At the r²SCAN level, Ga-on-Hf substitutional defect near the amorphous HfO$_{2}$/amorphous InGaZn$_{4}$O$_{7}$ heterointerface (at a depth of 1.2 Å in amorphous HfO$_{2}$ from interface 2, 6-fold coordinated by O) (remark: one site in one model; shallow levels aren't counted) shows an equilibrium charge state for E$_{F}$ = E$_{VBM}$ of a-InGaZn$_{4}$O$_{7}$ of 0.00 e and an equilibrium defect charge in the n-type limit, E$_{F}$ = E$_{C}$ of amorphous InGaZn$_{4}$O$_{7}$ of -1 e.